Calculated properties

Cs4TlI4Cl [I4] / LAK / theoretical smallest direct gap: 4.007 eV